First-principles data

monoclinic Pt<sub>4</sub>Mg<sub>5</sub>Ga (C2/m, No. 12) | r2SCAN+SOC (remark: doubtful: it includes the strain energy of another functional's geometry) | alloy formation enthalpy from the P-3m1 parent compounds Pt<sub>2</sub>Mg<sub>3</sub> and Pt<sub>2</sub>Ga<sub>3</sub> -18.42 meV per atom